Calculated properties

Formula & Symmetry & Case & experiment & Method & Result \\
\hline
Cu$_6$GaGe & P$\bar{6}$m2, No. 187 & - & - & SevenNet-0 (machine-learned potential) & softest optical mode frequency at q = 0 (negative if unstable) 52.27 cm⁻¹ \\
B-type Sc2O3 & C2/m & -0.75% uniaxial strain along [001] & unstrained Sc2O3 (Ia-3): electronic permittivity 4 (from n squared), refractive index 1.994 (at 589 nm) & PBEsol & softest optical mode frequency at q = 0 (negative if unstable) 117.0 cm⁻¹; average ε$_∞$ 5.067; direction-averaged n(0) 2.251 \\